crystal, symmetry, case, method, remark, result, experiment
Co₃CuAl₂, "P4mm, #99", -, PBEsol+DMFT, -, maximum dynamically screened moment of a d shell in the paramagnetic state 0.640 Bohr magnetons; maximum short-time (τ = 0) d-shell moment 1.500 Bohr magnetons, -
In₈TeS₂Se₅, "Pm, #6", "free-standing 2D crystal, 2-layer stack", r²SCAN+D3(BJ), -, cleavage energy Ecl 0.27 J m-2, -
Cu₂SnTe₃, "Cm, #8", "substitutional Se on the Sn site (Se_{Sn}), 1 of 5 replaced", r2SCAN meta-GGA, -, substitution energy 1.38 eV, -
ilmenite-type CuVO₃, "R-3, #148", -, r2SCAN meta-GGA, -, unit-cell parameter a 4.928 Å; lattice parameter c 14.07 Å, -
A15 Ti₃Ir, -, "substitutional Cu on the Ti site (Cu_{Ti}), 1 of 24 replaced", HSE06 hybrid DFT, -, mean density of states in a window of roughly ±0.4 eV centred on EF 0.782 states/eV per atom, -
NpPd3, P63/mmc, -, r2SCAN meta-GGA, -, mean density of states in a window of roughly ±0.4 eV centred on EF 1.860 states/eV per atom; near-EF spin polarization 93.40 %; maximum spin magnetic moment on a single atom 3.530 Bohr magnetons, "NpPd3 (cubic, Pm-3m): ordered moment = 2 μB (for Np, sublattice magnetization, constant up to 45 K)"
RbCdGeAs₂, "P-1, #2", "neutral Xe at an interstitial site (Xeᵢ), 40-atom supercell, referenced to the pure elements", r2SCAN meta-GGA, -, E_form 2.86 eV, -
Cs₂LiAgBr₄, "P4mm, #99", -, N12, -, median of the optical transition energies 8.020 eV, -
WMoSSe3, P2/m, -, rVV10, -, enthalpy of formation -0.63 eV atom⁻¹, -
PdAu₄Ag₄, "I4/mmm, #139", -, PET-MAD-S 1.6 (machine-learned potential), -, C44 42.25 GPa; Poisson's ratio (Voigt–Reuss–Hill average) 0.376; longitudinal sound speed in the polycrystalline material 3.239 km/s; S-wave velocity of the polycrystalline material 1.443 km/s; ΘD (elastic) 187.4 K, -
Cs₂OsCl₅Br, "I4mm, #107", -, r²SCAN-L, doubtful: the cell's symmetry or starting geometry may have kept it from a lower structure, mean density of states in a window of roughly ±0.4 eV centred on EF 0.406 states/eV per atom; near-EF spin polarization -98.21 %, -
Mg₄In₅Ga, -, "slab cut parallel to the (001) plane, approximately 14 Å thick, indexed in the ordered unit cell, with Al on the outermost In sites", r2SCAN meta-GGA, -, electron work function 3.85 eV, -